First-principles data

| formula | symmetry | case | theory | result |
|---|---|---|---|---|
| Rh3Pt6Zn2Cd | No. 12 | - | HSEsol | density of electronic states g(E) within roughly 0.4 eV on either side of the Fermi level 0.539 states/eV per atom; mixing energy relative to RhPt2Zn and RhPt2Cd in the Cmmm structure 5.622 meV per atom |
| Rh2Al3 | No. 139 | - | TPSS | density of electronic states g(E) within roughly 0.4 eV on either side of the Fermi level 0.472 states/eV per atom |
| Hf2TaWS4Se4 | No. 12 | - | r2SCAN+rVV10 | density of electronic states g(E) within roughly 0.4 eV on either side of the Fermi level 0.436 states/eV per atom |
| W3S8O | No. 65 | - | PBEsol | density of electronic states g(E) within roughly 0.4 eV on either side of the Fermi level 0.512 states/eV per atom |
| Ta2TiCo9 | No. 164 | - | WC | density of electronic states g(E) within roughly 0.4 eV on either side of the Fermi level 1.192 states/eV per atom |
| Ba2Y2AsP | No. 74 | - | r2SCAN | density of electronic states g(E) within roughly 0.4 eV on either side of the Fermi level 0.835 states/eV per atom |
| CaAg2In | No. 139 | - | HISS | density of electronic states g(E) within roughly 0.4 eV on either side of the Fermi level 0.338 states/eV per atom |
| Ti3GaN4 | No. 221 | - | r2SCAN | density of electronic states g(E) within roughly 0.4 eV on either side of the Fermi level 0.438 states/eV per atom; Voigt–Reuss–Hill shear modulus 145.7 GPa; Young's modulus (Voigt–Reuss–Hill average) 369.4 GPa; highest zone-center phonon frequency of the computed cell 549.6 cm^-1; mixing energy relative to GaN and TiN in the Fm-3m structure 120.5 meV per atom; polycrystalline Poisson's ratio ν (Hill average) 0.268 |
| V4SiSe8 | F-43m | - | PBEsol | density of electronic states g(E) within roughly 0.4 eV on either side of the Fermi level 0.499 states/eV per atom; spin polarisation near the Fermi level -7.11 %; largest on-site spin moment 0.933 μ_B |
| Sc6ZnHg2Al3 | No. 65 | - | LDA | density of electronic states g(E) within roughly 0.4 eV on either side of the Fermi level 0.723 states/eV per atom |
| MoGeO2 | No. 12 | lattice parameters set to MoSnO2 values | LDA+U | density of electronic states g(E) within roughly 0.4 eV on either side of the Fermi level 0.420 states/eV per atom; largest on-site spin moment 2.392 μ_B |
| Sn5Se7 | No. 12 | - | SOGGA11 | density of electronic states g(E) within roughly 0.4 eV on either side of the Fermi level 0.335 states/eV per atom |
| Re3S5Te | Cm | - | rVV10 | density of electronic states g(E) within roughly 0.4 eV on either side of the Fermi level 0.562 states/eV per atom; highest zone-center phonon frequency of the computed cell 374.9 cm^-1 |
| HfZrVNi | P4mm | - | r2SCAN | density of electronic states g(E) within roughly 0.4 eV on either side of the Fermi level 0.879 states/eV per atom; spin polarisation near the Fermi level -30.05 %; highest zone-center phonon frequency of the computed cell 216.3 cm^-1; largest on-site spin moment 2.027 μ_B |
| Zr2TiCo6Sn3 | No. 71 | - | r2SCAN+rVV10 | density of electronic states g(E) within roughly 0.4 eV on either side of the Fermi level 0.271 states/eV per atom; spin polarisation near the Fermi level 50.43 %; largest on-site spin moment 1.254 μ_B |
| Ni3Sb | No. 194 | - | optPBE-vdW | density of electronic states g(E) within roughly 0.4 eV on either side of the Fermi level 0.896 states/eV per atom; highest zone-center phonon frequency of the computed cell 240.2 cm^-1 |
| AuPd | No. 51 | lattice parameters set to AuAg values | WC | density of electronic states g(E) within roughly 0.4 eV on either side of the Fermi level 0.976 states/eV per atom |
| Hf2Zr4Ga3N3 | P1 | - | r2SCAN+SOC | density of electronic states g(E) within roughly 0.4 eV on either side of the Fermi level 0.354 states/eV per atom; mixing energy relative to Hf2GaN and Zr2GaN in the R3m structure -0.747 meV per atom |
| TiNi3 | Fmmm | - | r2SCAN+rVV10 | density of electronic states g(E) within roughly 0.4 eV on either side of the Fermi level 0.882 states/eV per atom |
| Nb2Se | P4/nmm | - | LDA | density of electronic states g(E) within roughly 0.4 eV on either side of the Fermi level 0.593 states/eV per atom |
| Ir2PdIn2Ga | I4mm | - | r2SCAN | density of electronic states g(E) within roughly 0.4 eV on either side of the Fermi level 0.247 states/eV per atom; highest zone-center phonon frequency of the computed cell 214.1 cm^-1; mixing energy relative to Ir2PdGa3 and Ir2PdIn3 in the P4/mmm structure 30.17 meV per atom |
| Ir2Co4AlGa5 | No. 139 | - | LDA | density of electronic states g(E) within roughly 0.4 eV on either side of the Fermi level 0.505 states/eV per atom; spin polarisation near the Fermi level 2.89 %; largest on-site spin moment 0.108 μ_B |
| In2AlN2P | P3m1 | - | HSE06 | density of electronic states g(E) within roughly 0.4 eV on either side of the Fermi level 0.035 states/eV per atom |
| Fe6Co4NiPd | No. 12 | - | LDA | density of electronic states g(E) within roughly 0.4 eV on either side of the Fermi level 1.122 states/eV per atom; spin polarisation near the Fermi level -54.85 %; largest on-site spin moment 2.633 μ_B |
| HfZrVN3 | No. 187 | - | optB86b-vdW | density of electronic states g(E) within roughly 0.4 eV on either side of the Fermi level 0.549 states/eV per atom |
| Sr2NiZnN | No. 123 | - | PBEsol | density of electronic states g(E) within roughly 0.4 eV on either side of the Fermi level 0.684 states/eV per atom |
| Ga3Al3N5As | P3m1 | - | PBEsol | density of electronic states g(E) within roughly 0.4 eV on either side of the Fermi level 0.187 states/eV per atom |
| beta-brass (ZnCu) | Pm-3m | - | PBEsol | density of electronic states g(E) within roughly 0.4 eV on either side of the Fermi level 0.240 states/eV per atom; highest zone-center phonon frequency of the computed cell 236.1 cm^-1 |
| LaAl3 | No. 166 | - | WC | density of electronic states g(E) within roughly 0.4 eV on either side of the Fermi level 0.571 states/eV per atom |
| FeCo3Ni2Zn2N2 | Fmmm | - | PBEsol | density of electronic states g(E) within roughly 0.4 eV on either side of the Fermi level 0.954 states/eV per atom; spin polarisation near the Fermi level -25.85 %; Voigt–Reuss–Hill shear modulus 84.78 GPa; Young's modulus (Voigt–Reuss–Hill average) 222.6 GPa; highest zone-center phonon frequency of the computed cell 732.0 cm^-1; largest on-site spin moment 1.683 μ_B |
| CaMgAu2Al | No. 22 | - | r2SCAN | density of electronic states g(E) within roughly 0.4 eV on either side of the Fermi level 0.448 states/eV per atom |
| Zr2CB | No. 99 | - | HSE06 | density of electronic states g(E) within roughly 0.4 eV on either side of the Fermi level 0.310 states/eV per atom |